## InBPSb (space group P3m1), under uniaxial strain of -2.4% in the [11̄00] direction
HSE06 results
calculated minimum vertical band gap: 1.170 eV

## CBrN (space group Pmmn)
optB88-vdW results
calculated minimum vertical band gap: 4.638 eV